Simulation summary

## SnSi2N4 (Cc), C substituting for N (site 2 of 4), 1 in 16
HSE06 results
energy of substitution: 2.88 eV